Calculated properties

HISS run on Y3IrPd2Al3 (10-10) [P-62m], thickness t = 6.0 Å finished: density of states within about 0.2 eV of the Fermi energy = 0.416 states/eV per atom
DFT-r2SCAN run on HfVS2Se2 [Pm], sheet, 2 layers finished: magnetic moment = 0.18 μ_B/atom
DFT-PBEsol run on Rb4SSe (101) [P4/mmm], thickness t = 18.0 Å finished: valence band maximum below the vacuum level = 3.03 eV
r²SCAN+SOC run on Ba2AgAuAs2 (11-20) [P-6m2], thickness t = 9.1 Å (remark: doubtful: it includes the strain energy of another functional's geometry) finished: specific surface energy = 0.74 J/m2
PET-MAD-S 1.6 (machine-learned potential) run on Pt5S4Se3Te3 [P1], neutral Pt vacancy (next to 2 S, 2 Se and 2 Te), 30-atom cell, from the pure elements (remark: doubtful: it includes the strain energy of another functional's geometry) finished: ΔE_f = 2.04 eV
DFT (LDA) run on Al3PAs2 [Cmc21], (100) surface, 11.9 Å film finished: valence band maximum below the vacuum level = 5.57 eV
GAM run on Ni8PtSi3 [P-1], middle pair (remark: doubtful: it includes the strain energy of another functional's geometry) finished: defect–defect interaction energy (negative if attractive) = -0.079 eV
r²SCAN+SOC run on La2AsBi [R-3m] finished: calculated band-gap energy = 0.00 eV